First-principles data

## orthorhombic Cs2 Te3 in Cmc2₁, orthorhombic, (110) slab, 20.6 Å thin film
HSE06@PBE results
electron affinity χ: 3.11 eV